| Compound | System | Functional | Remark | Shortest bond from adsorbate C to surface Ir [Å] | Longest C-H bond length within the adsorbate [Å] | C-C bond length within the adsorbate [Å] | C-I bond length within the adsorbate [Å] |
|---|---|---|---|---|---|---|---|
| CH2CH2I* on Cl-precovered Ir(111), 7.8 Cl nm⁻² | slab area 1.03 × 10⁻¹⁴ cm² per cell | rev-vdW-DF2 | the search may have missed a lower arrangement of the layer | 2.16 | 1.10 | 1.50 | 2.20 |